First-principles data

We ran DFT-PBEsol on Ta substituting for Sr in SrGa2 in P6/mmm (1 in 8) and found that its density of states within about 0.4 eV of the Fermi energy is 0.436 states/eV per atom. When a sheet of Ga3Te2Se is calculated with DFT-PBE, the E_vac − E_VBM is 5.09 eV.